According to PBE, ordered PbHf0.5Zr0.5O3 in P4mm, no. 99 (remark: doubtful: it includes the strain energy of another functional's geometry) has a mixing enthalpy with respect to P4mm PbHfO3 and P4mm PbZrO3 of 1.441 meV/atom.